Computed values

formula  symmetry  functional  remark  ΔHf [eV per atom]
LiCaBi  No. 186  r2SCAN  -  -0.80
Al₄NAs₂Sb  No. 82  BEEF-vdW  -  -0.41
Ca₃MgF₈  No. 71  TM  -  -3.84
Sr₂GaSi₃  No. 25  PET-OMAD-S (machine-learned potential)  -  -0.46
CsTlIn₂Cl₄  No. 10  PET-OMat-S (machine-learned potential)  -  -1.29
CsRb₃TeHI  No. 44  r²SCAN+D3(BJ)  doubtful: it includes the strain energy of another functional's geometry  -1.14
Pt₃Sb  No. 194  MS-B86bl  -  -0.12
Sr₃MgAg₂  No. 123  LDA  doubtful: it includes the strain energy of another functional's geometry  -0.15